crystal & symmetry & system & functional & remark & result \\
\hline
Nb4AlC2P & P-6m2 & Ge substituting for Al, 1 in 4 & r²SCAN+D3(BJ)-ATM & - & substitutional energy 0.01 eV \\
Pt3Au2 & - & (0001) thin film, thickness ≈ 12 Å, indexed as {111} in the underlying cubic cell, Cu substituted for the outermost Pt & DFT (r2SCAN) & - & near-Fermi-level density of states (DOS, window half-width ≈ 0.2 eV) 0.353 states/eV per atom \\
V2HfTa2C5 & R3m & B substituting for C (next to 3 Hf and 3 Ta), 1 in 20 & r²SCAN+SOC & doubtful & substitutional energy 0.79 eV \\
SrMgPd2Hg & F222 & - & MS2 & - & near-Fermi-level density of states (DOS, window half-width ≈ 0.4 eV) 0.362 states/eV per atom \\
HfCrFeAl & F-43m & - & hybrid DFT (HSE06) & doubtful & max. atomic spin moment ms 3.599 Bohr magnetons \\
MgIrZn2 & I4/mmm & Pt_{Ir}, 1 out of 9 & r²SCAN+rVV10+SOC & - & near-Fermi-level density of states (DOS, window half-width ≈ 0.4 eV) 0.332 states/eV per atom \\
D019 WCo3 & P63/mmc & Au substituting for Co, 1 in 18 & BEEF-vdW & - & near-Fermi-level density of states (DOS, window half-width ≈ 0.4 eV) 0.889 states/eV per atom; spin polarisation of the electronic states near the Fermi level -8.92 %; cell spin magnetic moment 4.417 Bohr magnetons; max. atomic spin moment ms 0.389 Bohr magnetons \\
inverse Heusler Fe2CoGe & - & Cu_{Fe} (next to 4 Fe and 4 Ge), with 12.5% copper & DFT (r2SCAN) & - & near-Fermi-level density of states (DOS, window half-width ≈ 0.4 eV) 0.504 states/eV per atom; spin polarisation of the electronic states near the Fermi level -24.71 %; cell spin magnetic moment 22.23 Bohr magnetons; max. atomic spin moment ms 2.879 Bohr magnetons \\
La3FeC3 & Cmcm & (001) facet, film thickness 8.2 Å & HSE12s & doubtful & E_vac − EF 3.03 eV \\
Pd5SnSi & P4/mmm & neutral V_{Sn}, 28-atom simulation cell & optB88-vdW & - & near-Fermi-level density of states (DOS, window half-width ≈ 0.4 eV) 0.400 states/eV per atom \\
K2MgGeSe4 & - & (100) thin film, ca. 12 Å thick, in the ordered crystal's own setting, outermost Se sites occupied by S & DFT (r2SCAN) & - & IP 5.97 eV \\
NbPtSi & Pnma & (001) facet, film thickness 3.7 Å & DFT-LDA & - & E_vac − EF 4.32 eV \\
Hf2WCr3 & R-3m & - & DFT-LDA & - & heat of formation -0.11 eV/atom \\
AuPS2 & Pm & sheet, 1 layer & MS-PBEl & doubtful: it includes the strain energy of another functional's geometry & heat of formation -0.10 eV/atom \\
Co2ZnSn4 & R-3m & (10-11) surface, 7.2 Å film & hybrid DFT (HSE06) & - & near-Fermi-level density of states (DOS, window half-width ≈ 0.2 eV) 0.448 states/eV per atom \\
Pd2AgSb & Fm-3m & (110) facet, film thickness 6.8 Å & hybrid DFT (HSE06) & doubtful: it includes the strain energy of another functional's geometry & surface energy per unit area 0.85 J m⁻² \\